ωB97M-V//ωB97X-D3(BJ) run on ion-pair production in the gas phase (e + RhF4 → RhF3⁺ + F⁻ + e) (remark: not checked against measurements; a ground state's spin is unsure) finished: thermodynamic energy threshold E_thr at 0 K = 10.84 eV
PBE0-D3(BJ)//ωB97X-D3(BJ) run on reaction Hf(CF3)Cl3(g) + e⁻ → HfCl3(g) + CF3⁺(g) + 2e⁻ (remark: not checked against measurements) finished: thermodynamic energy threshold E_thr at 0 K = 12.09 eV
ωB97M-V//ωB97X-D3(BJ) run on the gas-phase ion-pair formation e⁻ + ScCl2Br → ScCl2⁺ + Br⁻ + e⁻ (remark: not checked against measurements) finished: thermodynamic energy threshold E_thr at 0 K = 8.28 eV
r²SCAN-D4//ωB97X-D3(BJ) run on gas-phase dissociative electron attachment e⁻ + SiH3(NHMe) → SiH3⁻ + NHMe (remark: not checked against measurements) finished: thermodynamic energy threshold E_thr at 0 K = 2.46 eV
CCSD(T)//ωB97X-D3(BJ) run on gas-phase ion-pair formation e⁻ + BMe2(OAc) → BMe(OAc)⁺ + CH3⁻ + e⁻ (remark: not checked against measurements) finished: thermodynamic energy threshold E_thr at 0 K = 10.00 eV
ωB97M-V//ωB97X-D3(BJ) run on gas-phase electron–InClBr collision process yielding the InBr⁺ fragment ion, a neutral Cl atom and 2 free electrons (remark: not checked against measurements) finished: thermodynamic energy threshold E_thr at 0 K = 11.15 eV
r²SCAN-D4//ωB97X-D3(BJ) run on gas-phase dissociative ionization e⁻ + TiF4(NMe3) → TiF4 + NMe3⁺ + 2 e⁻ (remark: not checked against measurements) finished: thermodynamic energy threshold E_thr at 0 K = 8.43 eV
CCSD(T)//ωB97X-D3(BJ) run on the gas-phase dissociative ionization e⁻ + AlMe2(NEtMe) → AlMe2⁺ + NEtMe + 2 e⁻ (remark: not checked against measurements) finished: thermodynamic energy threshold E_thr at 0 K = 10.30 eV
B2GP-PLYP-D3(BJ)//ωB97X-D3(BJ) run on gas-phase electron–GeH2(NH2)2 collision process yielding the GeH(NH2)2⁺ fragment ion, a neutral H atom and 2 free electrons (remark: not checked against measurements) finished: thermodynamic energy threshold E_thr at 0 K = 9.60 eV
B2GP-PLYP-D3(BJ)//ωB97X-D3(BJ) run on reaction Ni(O)H(g) + e⁻ → NiH(g) + O⁻(g) (remark: not checked against measurements; a ground state's spin is unsure; spin-contaminated) finished: thermodynamic energy threshold E_thr at 0 K = 1.75 eV
B2GP-PLYP-D3(BJ)//ωB97X-D3(BJ) run on process e⁻ + SiO(OH)2 → SiO(OH) + OH⁻ (dissociative attachment, gas phase) (remark: not checked against measurements) finished: thermodynamic energy threshold E_thr at 0 K = 3.62 eV
B2GP-PLYP-D3(BJ)//ωB97X-D3(BJ) run on gas-phase dissociative electron attachment e⁻ + AlHMeCl → AlHCl⁻ + CH3 (remark: not checked against measurements) finished: thermodynamic energy threshold E_thr at 0 K = 1.98 eV